According to r2SCAN+rVV10, the reaction OH(surface) + 1/2 Cl2(g) → Cl(surface) + 1/2 O2(g) + 1/2 H2(g) on Ge(100)-(2×1), with one OH and one H on each dimer, and every OH on the same side of the row, after replacing 1.6 OH per nm² by Cl (1.28 nm² cell) (remark: this method missed its lab check on metals) has a mean reaction energy (from zero up to this coverage) of 0.91 eV. According to rev-vdW-DF2//r2SCAN+rVV10, the reaction O(surface) + Cl2(g) → 2 Cl(surface) + 1/2 O2(g) on reorganized form of the bare monoclinic ZrO$_2$ (001) facet after removal of 0.9 O/nm² and addition of 2 Cl in place of each (A = 1.07 nm² per surface cell) (remark: not checked against measurements) has a mean reaction energy (from zero up to this coverage) of -1.99 eV. According to r2SCAN+rVV10, the reaction 1/2 F2(g) → F(surface) on F-covered GaN(10$\bar{1}$0) at a coverage of 8.1 F atoms/nm², starting from the clean surface (A = 0.99 nm² per surface cell) (remark: not checked against measurements; a rebuilt layer, which a real surface needn't reach) has a mean reaction energy (from zero up to this coverage) of -3.59 eV and a mean reaction energy (from 6.1 per nm² up to this coverage) of -4.19 eV. At the rev-vdW-DF2//r2SCAN+rVV10 level, the reaction 1/2 Cl2(g) → Cl(surface) on Cl-covered ZrN(100) at a coverage of 9.5 Cl atoms/nm², starting from the clean surface (A = 0.84 nm² per surface cell) (remark: not checked against measurements) shows a mean reaction energy (from zero up to this coverage) of -2.62 eV and a mean reaction energy (from 7.2 per nm² up to this coverage) of -2.24 eV. At the rev-vdW-DF2//r2SCAN+rVV10 level, the reaction HCl(g) → Cl(surface) + 1/2 H2(g) on W(110) + 0.5 ML O (2×1, 3-fold hollow) + 14.2 Cl(ads) per nm² (A = 1.13 nm² per surface cell) (remark: r2SCAN+rVV10 missed its lab check; a rebuilt layer, which a real surface needn't reach) shows a mean reaction energy (from zero up to this coverage) of -0.55 eV. According to HSE06//r2SCAN+rVV10, the reaction H2S(g) → S(surface) + H2(g) on initially bare 4H-SiC(11-20), after adsorbing 7.5 S per nm² (1.07 nm² cell) (remark: r2SCAN+rVV10 missed its lab check on metals) has a mean reaction energy (from zero up to this coverage) of -1.10 eV. At the rev-vdW-DF2//r2SCAN+rVV10 level, the reaction O(surface) + Cl2(g) → 2 Cl(surface) + 1/2 O2(g) on α-Al$_2$O$_3$(1$\bar{1}$02) (initially bare) after replacement of 4.1 O/nm² with 2 Cl per O (A = 1.22 nm² per surface cell) (remark: not checked against measurements; a rebuilt layer, which a real surface needn't reach) shows a mean reaction energy (from zero up to this coverage) of -0.38 eV. At the rev-vdW-DF2//r2SCAN+rVV10 level, the reaction 1/2 N2(g) → N(surface) on initially bare Si(100), with buckled dimers (p(2×2)), after adsorbing 6.8 N per nm² (1.18 nm² cell) (remark: r2SCAN+rVV10 missed its lab check on metals; a rebuilt layer, which a real surface needn't reach) shows a mean reaction energy (from zero up to this coverage) of -1.22 eV and a mean reaction energy (from 3.4 per nm² up to this coverage) of -1.14 eV. According to RPBE//r2SCAN+rVV10, the reaction Br(g) → Br(surface) on Ru(10$\bar{1}$0) + 6.5 Br/nm² (adsorbed on the bare surface) (A = 0.92 nm² per surface cell) (remark: r2SCAN+rVV10 missed its lab check; r2SCAN+rVV10's magnetism here may be an artefact) has a mean reaction energy (from zero up to this coverage) of -2.85 eV. At the rev-vdW-DF2//r2SCAN+rVV10 level, the reaction HCl(g) → Cl(surface) + 1/2 H2(g) on Cl/β-Si$_3$N$_4$(0001) (reconstructed, no other adsorbates, Cl coverage 5.3 nm⁻²) (A = 1.50 nm² per surface cell) (remark: not checked against measurements; a rebuilt layer, which a real surface needn't reach; its edge-sharing tetrahedra may be unusually reactive) shows a mean reaction energy (from zero up to this coverage) of -1.32 eV. At the HSE06//r2SCAN+rVV10 level, the reaction O(surface) + 2 HCl(g) → 2 Cl(surface) + H2O(g) on hexagonal La$_2$O$_3$(0001), initially bare, with 7.5 O per nm² each replaced by 2 Cl (A = 1.20 nm² per surface cell) (remark: not checked against measurements; a rebuilt layer, which a real surface needn't reach) shows a mean reaction energy (from zero up to this coverage) of -2.75 eV and a mean reaction energy (from 5.8 per nm² up to this coverage) of -2.21 eV.